Simulation summary

Crystal  System  Functional  Remark  Monolayer thickness (from the uncoated surface's top atom to the molecules', not counting H) [Å]
α-Al2O3(1-102), hydroxylated with 4.1 singly coordinated (terminal) OH and 4.1 bridging OH per nm²  ordered monolayer of the aminosilane C22H49NSi (O-H* + R-SiMe2(NMe2) → O-SiMe2R* + HNMe2, R = octadecyl), areal density 2.05 nm⁻², 1-molecule supercell  rev-vdW-DF2  this kind of calculation missed its lab check  10.7
adsorbate-free RuAl(110)  ordered monolayer of the sulfonic acid C4H10O3S (R-SO3H → RSO3* + ½ H2, R = butyl), areal density 3.19 nm⁻², 2-molecule supercell  rev-vdW-DF2  this kind of calculation missed its lab check; r2SCAN+rVV10's magnetism here may be an artefact  5.1